Calculated properties

formula & symmetry & system & method & remark & result \\
\hline
beta-Si3N4 & P63/m & interstitial H & HSE06 & - & metastable (0/1+) CTL above the VBM 3.96 eV; metastable (0/1+) CTL below the CBM 1.82 eV; metastable (1-/0) CTL above the VBM 2.70 eV; metastable (1-/0) CTL below the CBM 3.08 eV \\
zinc-blende CdTe & F-43m & Na on Cd's site next to Na on Cd's site & r2SCAN & a lower state of Na_Cd–Na_Cd(0) may be missing & metastable (1-/0) CTL above the VBM 0.41 eV \\
α-quartz SiO2 & P3221 & Al on Si's site next to As on Si's site & HSE06 & - & metastable (1-/0) CTL above the VBM 5.62 eV; metastable (1-/0) CTL below the CBM 2.17 eV; metastable (2-/1-) CTL above the VBM 5.42 eV; metastable (2-/1-) CTL below the CBM 2.37 eV \\
rutile TiO2 & P42/mnm & Ga on Ti's site next to Mg on Ti's site & HSE06 & sensitive to the host's soft mode & metastable (2-/1-) CTL above the VBM 0.33 eV; metastable (2-/1-) CTL below the CBM 3.05 eV; metastable (3-/2-) CTL above the VBM 0.37 eV; metastable (3-/2-) CTL below the CBM 3.01 eV \\
indium gallium zinc oxide & P2/m & (V_In + Al_Zn) complex, chemically ordered alloy & HSE06 & Al_Zn–v_In(0) can rearrange into a lower defect; Al_Zn–v_In can rearrange into a lower defect & metastable (1-/0) CTL above the VBM 0.74 eV; metastable (1-/0) CTL below the CBM 2.25 eV \\
zincblende gallium(III) phosphide & - & (S_P + S_P) complex & HSE06 & the host may rearrange around S_P–S_P(0) & metastable (0/1+) CTL above the VBM 1.38 eV; metastable (0/1+) CTL below the CBM 0.86 eV \\
Si2N2O & Cmc21 & vacancy of O next to a vacancy of Si & r2SCAN & - & metastable (0/1+) CTL above the VBM 0.74 eV \\
monoclinic HfO2 & P21/c & Ba on Hf's site next to In on Hf's site & r2SCAN & the host may rearrange around Ba_Hf–In_Hf(-1) & metastable (2-/1-) CTL above the VBM 1.15 eV \\
rutile SnO2 & P42/mnm & F on O's site next to N on O's site & r2SCAN & F_O–N_O(+5) may not be converged; the host may rearrange around F_O–N_O(+5) & metastable (4+/5+) CTL above the VBM -0.24 eV \\
wurtzite gallium(III) nitride & P6₃mc & (Li_Ga + Cd_Ga) complex & r2SCAN & the host may rearrange around Cd_Ga–Li_Ga(0) & metastable (1-/0) CTL above the VBM 0.25 eV \\
m-zirconium oxide & - & (Hᵢ + C_O) complex & HSE06 & - & metastable (0/1+) CTL above the VBM 3.33 eV; metastable (0/1+) CTL below the CBM 1.87 eV; metastable (1-/0) CTL above the VBM 2.49 eV; metastable (1-/0) CTL below the CBM 2.71 eV; metastable (3-/2-) CTL above the VBM 2.98 eV; metastable (3-/2-) CTL below the CBM 2.23 eV \\
zircon (ZrSiO₄) & - & (Y_Zr + F_O) complex & HSE06 & - & metastable (1-/0) CTL above the VBM 6.08 eV; metastable (1-/0) CTL below the CBM 0.38 eV \\
zincblende aluminium arsenide & F4̄3m & (Hᵢ + Te_As) complex & HSE06 & Te_As–H_i(+2) is lower with its parts further apart & metastable (1+/2+) CTL above the VBM 1.03 eV; metastable (1+/2+) CTL below the CBM 1.06 eV \\
cubic scandium(III) oxide & Ia3̄ & (Mg_Sc + F_O) complex & HSE06 & a level of F_O–Mg_Sc(-2) may be missing & metastable (2-/1-) CTL above the VBM 5.61 eV; metastable (2-/1-) CTL below the CBM 0.08 eV \\
sapphire (aluminium oxide) & - & (Cuᵢ + La_Al) complex & HSE06 & - & metastable (0/1+) CTL above the VBM 7.31 eV; metastable (0/1+) CTL below the CBM 0.79 eV \\
c-indium sesquioxide & - & (V_In + Sn_In) complex & r2SCAN & - & metastable (1-/0) CTL above the VBM 1.05 eV; metastable (2-/1-) CTL above the VBM 1.00 eV \\
hexagonal lanthanum(III) oxide & P3̄m1 & (N_O + N_O) complex & HSE06 & a level of N_O–N_O may be missing & metastable (5+/6+) CTL above the VBM 1.48 eV; metastable (5+/6+) CTL below the CBM 3.83 eV; metastable (1+/2+) CTL above the VBM 3.09 eV; metastable (1+/2+) CTL below the CBM 2.21 eV; metastable (0/1+) CTL above the VBM 3.21 eV; metastable (0/1+) CTL below the CBM 2.10 eV \\
β-Ga2O3 & C2/m & C on O's site next to Si on Ga's site & HSE06 & C_O–Si_Ga(+5) may not be converged & metastable (4+/5+) CTL above the VBM 2.71 eV; metastable (4+/5+) CTL below the CBM 1.47 eV \\
cubic zinc(II) sulfide & - & (Hᵢ + V_Zn) complex & HSE06 & the host may rearrange around v_Zn–H_i(+1) & metastable (0/1+) CTL above the VBM 0.66 eV; metastable (0/1+) CTL below the CBM 2.71 eV \\
ordered Hf₀.₅Zr₀.₅O₂ & Pc & (V_O + V_Hf) complex, chemically ordered alloy & r2SCAN & the host may rearrange around v_Hf–v_O(0) & metastable (1-/0) CTL above the VBM 0.65 eV \\
hafnium orthosilicate & I4₁/amd & (V_Hf + P_Si) complex & HSE06 & P_Si–v_Hf can rearrange into a lower defect & metastable (1-/0) CTL above the VBM 1.31 eV; metastable (1-/0) CTL below the CBM 5.93 eV; metastable (2-/1-) CTL above the VBM 2.06 eV; metastable (2-/1-) CTL below the CBM 5.18 eV; metastable (3-/2-) CTL above the VBM 1.71 eV; metastable (3-/2-) CTL below the CBM 5.53 eV \\
C-type yttrium(III) oxide & - & Ge_Y defect & HSE06 & - & metastable (0/1+) CTL above the VBM 4.24 eV; metastable (0/1+) CTL below the CBM 1.42 eV; metastable (1-/0) CTL above the VBM 3.05 eV; metastable (1-/0) CTL below the CBM 2.60 eV \\
wurtzite ZnO & P63mc & N on O's site next to N on O's site & r2SCAN & - & metastable (1+/2+) CTL above the VBM 0.87 eV; metastable (0/1+) CTL above the VBM 1.01 eV; metastable (1-/0) CTL above the VBM 0.40 eV \\
wurtzite beryllia & P6₃mc & V_O defect & r2SCAN & some electrons of v_O(-4) may be the host's own; v_O(-4) has rearranged away from the named sites; v_O(-4) may not be converged; the host may rearrange around v_O(-4) & metastable (4-/3-) CTL above the VBM 8.03 eV \\
2H-molybdenum(IV) sulfide & P6₃/mmc & (Hᵢ + Cl_S) complex & HSE06 & - & metastable (1+/2+) CTL above the VBM 0.60 eV; metastable (1+/2+) CTL below the CBM 0.83 eV; metastable (0/1+) CTL above the VBM 0.51 eV; metastable (0/1+) CTL below the CBM 0.92 eV \\
alpha-stannous oxide & - & (K_Sn + Ga_Sn) complex & r2SCAN & - & metastable (1-/0) CTL above the VBM 0.25 eV; metastable (2-/1-) CTL above the VBM 0.18 eV \\
zincblende indium(III) phosphide & F4̄3m & (Cd_In + C_P) complex & HSE06 & C_P–Cd_In can rearrange into a lower defect & metastable (0/1+) CTL above the VBM 0.17 eV; metastable (0/1+) CTL below the CBM 1.18 eV \\
wurtzite AlN & P63mc & Mg on Al's site next to interstitial H & r2SCAN & - & metastable (1-/0) CTL above the VBM 4.39 eV; metastable (2-/1-) CTL above the VBM 2.39 eV \\
4H-carborundum & - & (Fᵢ + Si_C) complex & HSE06 & - & metastable (1-/0) CTL above the VBM 1.21 eV; metastable (1-/0) CTL below the CBM 1.93 eV \\